Calculated properties

MgCdSSe (space group P3m1), Ag substituting for Mg (next to 4 Se), 1 in 8 by GGA-PBEsol (remark: doubtful: the moment doesn't fit the electron count, so bands are partly filled on this k-mesh) -> total spin magnetic moment of the cell 0.751 Bohr magnetons, highest spin moment of any atom 0.132 Bohr magnetons